Ag2CuPS4 in I-4, (112) surface, ending in S over 2 S, from the bulk band edges
functional: hybrid DFT (HSE06)
ionization potential: 6.4 eV

Mg0.636Hg0.364S in #216, randomly mixed alloy
functional: r2SCAN+rVV10
formation energy: -1.1 eV per atom

(110) BaO12Sr3Ti4 surface in #107, terminated by half a layer of O over BaSrTi2O2, from the bulk band edges
functional: DFT (r2SCAN)
ionization potential: 6.1 eV

BaO9Si4 in #150, Cl_O, Wyckoff position 6g (0.11, 0.79, 0.33)
functional: hybrid DFT (HSE06)
remark: further charges may be stable
transition level above valence band (+1/-1): 5.30 eV
transition level below conduction band (+1/-1): 1.15 eV

AgS3Ta in #63, Ti_Ta
functional: r2SCAN with HSE06 band edges
transition level above valence band (0/-1): 0.02 eV
transition level below conduction band (0/-1): 0.36 eV

ordered zinc-blende Si0.5Ge0.5, interstitial argon diffusion, neutral
functional: DFT (r2SCAN)
migration barrier (in all three dimensions): 1.36 eV

Br8Ge3Mn in #166
functional: r2SCAN+U+rVV10
formation energy: -0.7 eV per atom

ClLiO3S in #12
functional: hybrid DFT (HSE06)
calculated layer band gap: 7.06 eV